Compound & System & Theory & Remark & Defect formation energy of the -3 charge state for E$_F$ at the valence band edge [eV] \\
\hline
α-Ge$_3$N$_4$ & N$_{i}$ defect, in equilibrium with the phases into which the crystal would decompose & r2SCAN with HSE06 band edges & further charges may be stable & 13.54 \\